First-principles data

When Hg19As10Br18 in #2 is calculated with r2SCAN+rVV10, the bulk modulus B_0 is 36 GPa.
When ZrWSi in #62 is calculated with DFT-r2SCAN, the ΔH_f is -0.68 eV/atom.